Ga5P4Sb (space group Imm2) was studied in GGA-PBEsol, where its mean atomic volume equals 21.5 Å^3/atom.